Calculated properties

r2SCAN run on AgPdAuO4 in Imma finished: formation energy = -0.24 eV per atom
r2SCAN run on LaPd3As2 in C2/m finished: formation energy = -0.93 eV per atom
r2SCAN run on cubic ScMnRuH6 in F-43m finished: formation energy = -0.35 eV per atom
r2SCAN run on Mg4Pd3Cu in R-3m finished: formation energy = -0.55 eV per atom
r2SCAN run on monoclinic Pd5Pt5Al2 in C2/m finished: formation energy = -0.47 eV per atom
r2SCAN run on triclinic CoNi7Pt4 in P-1 finished: formation energy = -0.09 eV per atom
r²SCAN+rVV10 run on MgSn2Br6 in C2/m finished: formation energy = -1.11 eV per atom
r2SCAN run on monoclinic RbGa2P5O16 in Pc finished: formation energy = -2.35 eV per atom
r2SCAN run on tetragonal Ni2RhPt in P4/mmm finished: formation energy = -0.05 eV per atom
r2SCAN run on cubic Ba6PoO8 in Fm-3m finished: formation energy = -2.49 eV per atom
r2SCAN run on triclinic PuIrH3 in P-1 finished: formation energy = -0.56 eV per atom
r2SCAN run on Pa5NpN6 in C2/m finished: formation energy = -1.76 eV per atom